Simulation summary

[r2SCAN] B1 O3 S3 Sm3 (space group P-1): mean Bader atomic volume of samarium = 16.5 Å^3, mean Bader atomic volume of boron = 1.5 Å^3, mean Bader atomic volume of oxygen = 13.9 Å^3, mean Bader atomic volume of sulfur = 27.1 Å^3
[r2SCAN] Co1 Ge1 Rh1 V1 (space group I-4m2): mean Bader atomic volume of vanadium = 9.3 Å^3, mean Bader atomic volume of cobalt = 11.6 Å^3, mean Bader atomic volume of rhodium = 16.0 Å^3, mean Bader atomic volume of germanium = 13.7 Å^3
[r2SCAN] Ge1 La1 Pt1 Si2 (space group I4mm): mean Bader atomic volume of lanthanum = 21.1 Å^3, mean Bader atomic volume of platinum = 24.6 Å^3, mean Bader atomic volume of germanium = 19.3 Å^3, mean Bader atomic volume of silicon = 15.2 Å^3
[r2SCAN] Ca1 Mg17 Y1 (space group R3m): mean Bader atomic volume of calcium = 18.2 Å^3, mean Bader atomic volume of yttrium = 24.2 Å^3, mean Bader atomic volume of magnesium = 17.2 Å^3
[r2SCAN] Co1 Nb1 (space group R-3m): mean Bader atomic volume of niobium = 15.0 Å^3, mean Bader atomic volume of cobalt = 13.2 Å^3
[r2SCAN] Ag7 In2 Mg1 Sn2 (space group I4/mmm): mean Bader atomic volume of magnesium = 6.0 Å^3, mean Bader atomic volume of silver = 20.9 Å^3, mean Bader atomic volume of indium = 22.0 Å^3, mean Bader atomic volume of tin = 26.1 Å^3
[r2SCAN] As2 Co1 Pd3 (space group Ibam): mean Bader atomic volume of cobalt = 10.4 Å^3, mean Bader atomic volume of palladium = 16.4 Å^3, mean Bader atomic volume of arsenic = 15.3 Å^3
[r2SCAN] Be1 Bi1 F5 (space group C2/c): mean Bader atomic volume of bismuth = 17.9 Å^3, mean Bader atomic volume of beryllium = 1.3 Å^3, mean Bader atomic volume of fluorine = 17.8 Å^3
[r2SCAN] NaBrF2 (space group P63/mmc): mean Bader atomic volume of sodium = 9.0 Å^3, mean Bader atomic volume of bromine = 30.3 Å^3, mean Bader atomic volume of fluorine = 16.4 Å^3
[r2SCAN] Ag2 Be2 F7 Na1 (space group R32): mean Bader atomic volume of sodium = 8.4 Å^3, mean Bader atomic volume of silver = 17.1 Å^3, mean Bader atomic volume of beryllium = 1.3 Å^3, mean Bader atomic volume of fluorine = 14.6 Å^3
[r2SCAN] La1 Rh2 Y1 (space group Amm2): mean Bader atomic volume of lanthanum = 21.6 Å^3, mean Bader atomic volume of yttrium = 16.1 Å^3, mean Bader atomic volume of rhodium = 25.7 Å^3
[r2SCAN] Al7 La1 (space group Fm-3m): mean Bader atomic volume of lanthanum = 21.8 Å^3, mean Bader atomic volume of aluminum = 18.9 Å^3
[r2SCAN] Ga5 La6 Zn1 (space group Immm): mean Bader atomic volume of lanthanum = 24.9 Å^3, mean Bader atomic volume of zinc = 26.0 Å^3, mean Bader atomic volume of gallium = 29.3 Å^3
[r2SCAN] Pd5 Pt1 Sr8 (space group I-4): mean Bader atomic volume of strontium = 21.0 Å^3, mean Bader atomic volume of palladium = 39.8 Å^3, mean Bader atomic volume of platinum = 41.2 Å^3
[r2SCAN+rVV10] La4SnSbN (space group Cmcm): mean Bader atomic volume of lanthanum = 25.1 Å^3, mean Bader atomic volume of tin = 47.0 Å^3, mean Bader atomic volume of antimony = 45.1 Å^3, mean Bader atomic volume of nitrogen = 15.3 Å^3
[r2SCAN] S2 Se1 Te1 Y4 (space group P2/m): mean Bader atomic volume of yttrium = 16.1 Å^3, mean Bader atomic volume of tellurium = 38.4 Å^3, mean Bader atomic volume of selenium = 32.7 Å^3, mean Bader atomic volume of sulfur = 27.6 Å^3
[r2SCAN] Al1 Ca1 Sc1 (space group P63/mmc): mean Bader atomic volume of calcium = 15.2 Å^3, mean Bader atomic volume of scandium = 16.6 Å^3, mean Bader atomic volume of aluminum = 43.1 Å^3
[r2SCAN+rVV10] La3MnS6 (space group Cmc21): mean Bader atomic volume of lanthanum = 21.2 Å^3, mean Bader atomic volume of manganese = 13.2 Å^3, mean Bader atomic volume of sulfur = 30.4 Å^3
[r2SCAN] ordered ScMg0.5Zn1.5 (space group P-3m1): mean Bader atomic volume of scandium = 12.3 Å^3, mean Bader atomic volume of magnesium = 6.3 Å^3, mean Bader atomic volume of zinc = 25.4 Å^3
[r2SCAN] La5 Y7 (space group C2/m): mean Bader atomic volume of lanthanum = 38.2 Å^3, mean Bader atomic volume of yttrium = 32.8 Å^3
[r2SCAN] Ag1 Pd1 Y2 (space group P4/mmm): mean Bader atomic volume of yttrium = 16.3 Å^3, mean Bader atomic volume of palladium = 28.6 Å^3, mean Bader atomic volume of silver = 29.2 Å^3
[r2SCAN] As2 Cr1 Ti1 (space group P-3m1): mean Bader atomic volume of titanium = 10.4 Å^3, mean Bader atomic volume of chromium = 11.0 Å^3, mean Bader atomic volume of arsenic = 23.4 Å^3
[r2SCAN] Cu3OF5 (space group P1): mean Bader atomic volume of copper = 8.5 Å^3, mean Bader atomic volume of oxygen = 12.5 Å^3, mean Bader atomic volume of fluorine = 12.1 Å^3
[r2SCAN+rVV10] C18H18N4NiO6 (space group P-1): mean Bader atomic volume of nitrogen = 13.1 Å^3, mean Bader atomic volume of hydrogen = 4.9 Å^3, mean Bader atomic volume of nickel = 8.8 Å^3, mean Bader atomic volume of carbon = 10.1 Å^3, mean Bader atomic volume of oxygen = 15.5 Å^3
[r2SCAN+rVV10] C12H10Cl2N6S2Zn (space group C2/c): mean Bader atomic volume of zinc = 11.8 Å^3, mean Bader atomic volume of carbon = 9.6 Å^3, mean Bader atomic volume of nitrogen = 15.1 Å^3, mean Bader atomic volume of hydrogen = 5.2 Å^3, mean Bader atomic volume of sulfur = 20.4 Å^3, mean Bader atomic volume of chlorine = 31.9 Å^3
[r2SCAN+U+rVV10] TlAgCo2Cl6 (space group C2/c): mean Bader atomic volume of thallium = 29.9 Å^3, mean Bader atomic volume of silver = 20.1 Å^3, mean Bader atomic volume of cobalt = 12.8 Å^3, mean Bader atomic volume of chlorine = 29.4 Å^3
[r2SCAN] Ge1 Pd1 Sb1 (space group P21/c): mean Bader atomic volume of palladium = 18.6 Å^3, mean Bader atomic volume of germanium = 18.3 Å^3, mean Bader atomic volume of antimony = 24.5 Å^3
[r2SCAN] In1 Pt2 Y1 (space group P21/m): mean Bader atomic volume of yttrium = 14.7 Å^3, mean Bader atomic volume of platinum = 24.2 Å^3, mean Bader atomic volume of indium = 17.6 Å^3
[r2SCAN] As4 Ni1 Ru3 (space group Pm): mean Bader atomic volume of nickel = 11.3 Å^3, mean Bader atomic volume of ruthenium = 15.0 Å^3, mean Bader atomic volume of arsenic = 15.9 Å^3
[r2SCAN+rVV10] Cs1 Rb3 Te6 Th2 (space group C2/m): mean Bader atomic volume of cesium = 38.7 Å^3, mean Bader atomic volume of rubidium = 31.5 Å^3, mean Bader atomic volume of thorium = 24.9 Å^3, mean Bader atomic volume of tellurium = 54.5 Å^3
[r2SCAN+rVV10] Ag3 Ge4 Te8 (space group C2/m): mean Bader atomic volume of silver = 19.5 Å^3, mean Bader atomic volume of germanium = 18.6 Å^3, mean Bader atomic volume of tellurium = 31.9 Å^3
[r2SCAN] As4 Cd2 Ge1 (space group Pnma): mean Bader atomic volume of cadmium = 22.4 Å^3, mean Bader atomic volume of germanium = 19.3 Å^3, mean Bader atomic volume of arsenic = 27.3 Å^3